First-principles data

| compound | symmetry | case | functional | remark | result |
|---|---|---|---|---|---|
| CH2NH adsorbed on Si-terminated Mo3Si(110) | - | - | detailed balance with unit sticking on rev-vdW-DF2 | this method missed its lab check on binding energies | log10 of the desorption rate constant in s⁻¹ at 200 °C 0.6; log10 of the desorption rate constant in s⁻¹ at 300 °C 3.6; log10 of the desorption rate constant in s⁻¹ at 400 °C 5.7 |
| 3C-SiC | F-43m | vacancy on C's site, charge +2, no free-carrier scattering | HSE06 (partly with r²SCAN force constants) + T-matrix and Boltzmann transport | the same calculation in r2SCAN missed its lab check on dopants that give free carriers; the defect's scattering is probably a little low; may not be converged in the phonon mesh; from a small supercell, whose images affect the defect strongly; a lower structure may have been missed; this charge state may not be the stable one | defect concentration for a 10% reduction in lattice thermal conductivity at 300 K 3.1e+18 cm^-3; defect concentration for a 50% reduction in lattice thermal conductivity at 300 K 6.3e+19 cm^-3 |